Simulation summary

HfSi2PoO8 (I-4m2), gap: HSE06, wavelength: 589, thickness: 500
functional: r2SCAN with independent particles and HSE06's gap, at long wavelengths
static refractive index in the independent-particle approximation: 2.00
IPA birefringence Δn(0) in the static limit: 0.053

ordered Mg0.5Zn0.5CrO4 (C2/m, monoclinic)
functional: r2SCAN meta-GGA
volumetric mass density: 3.71 g/cm³
energy above the convex hull of competing phases: 0 meV/atom
E_coh: 4.77 eV/atom

ThIr (Cmcm), (010) surface
functional: r2SCAN meta-GGA
remark: on (010), nearest to Ir
DFT-r2SCAN energy of side-by-side CH4 dissociation products: 0.16 eV

NaCaScBr6 (Fdd2, orthorhombic)
functional: r2SCAN+rVV10
mean atomic volume: 31 Å^3/atom

HfO2: monoclinic HfO2 with 2 N added and 1 O removed, in charge state −2, structure bed711
functional: our DFT code (PBEsol)
net change in energy since the start: -0.15 eV

HoRuGa3 (Pm-3m, cubic)
functional: r2SCAN meta-GGA
volumetric mass density: 9.20 g/cm³
energy above the convex hull of competing phases: -2 meV/atom
electronic DOS g(E_F): 0.35 per eV per atom

Gd2RuPd (P4/mmm, tetragonal)
functional: r2SCAN meta-GGA
remark: the magnetic order is undecided
maximum local moment m_max: 7.14 μB
spontaneous magnetization: 0.96 T
magnitude of the spin polarization at the Fermi level: 1 %
energy by which FM order is favored over the best competing order: -1 meV per magnetic atom

cation-initiated Al4AsSb3 on Ga3InAs4 under +1% strain
functional: GGA-PBEsol
strain magnitude in the barrier: 3.53 %

LuYO2Cl2 (P4mm, tetragonal), face: (0 0 1)
functional: r2SCAN+rVV10, with faces that a learned potential relaxed and DFT didn't
5 nm particle formation energy from slabs optimized with a machine learning potential rather than DFT: -3.358 eV/atom

BOCl (Pca2_1, orthorhombic)
functional: r2SCAN+D4
heat of formation: -1.8 eV/atom

NaZnAsO4 (P6_3, hexagonal)
functional: r2SCAN+rVV10
mean atomic volume: 14 Å^3/atom

⅔ H + ⅓ Sb on Ge(111) at +0.7% strain
functional: GGA-PBEsol
grafting energy: -0.192 eV per site

sodium-doped SnS with a dopant concentration of 10^18.63 cm⁻³, grown at 300 °C and anion share 1
functional: VASP (PBEsol)
remark: an upper limit
common logarithm of the compensating charge per cubic centimetre: 12

Zn displaced from its lattice site in GaN at −1% strain
functional: VASP (LDA)
minimum electron energy for atomic displacement: 363 keV
formation energy E_f of the Frenkel pair: 8.54 eV
return barrier E_b: 0.811 eV
relaxation volume of the defect pair: 11.6 Å^3

NiPdO4 (P2/c, monoclinic)
functional: HSE06 hybrid DFT
calculated VBM–CBM gap: 2.5 eV

LiIr3 (Imm2, orthorhombic)
functional: GGA-PBE
volumetric mass density: 17.46 g/cm³
energy above the convex hull of competing phases: -56 meV/atom
E_coh: 6.08 eV/atom
electronic DOS g(E_F): 0.75 per eV per atom